First-principles data

Cs₂SHI in #11; G0W0 from r2SCAN (with r2SCAN's spin-orbit coupling added); calculated smallest direct gap from G0W0 with spin-orbit coupling: 5.93 eV; calculated minimum direct gap minus fundamental gap from G0W0 with spin-orbit coupling: 0.00 eV